First-principles data

ordered Si0.25Ge0.75 (P3m1), (0001) in-plane biaxial strain of +1% by GGA-PBEsol -> strain energy 2.339 meV atom⁻¹, avg. in-plane stress (+ = tension) 1.687 GPa
spinel Ni3S4, (001) in-plane biaxial strain of -2.4% by SevenNet-l3i5 (machine-learned potential) -> strain energy 8.896 meV atom⁻¹, avg. in-plane stress (+ = tension) -4.084 GPa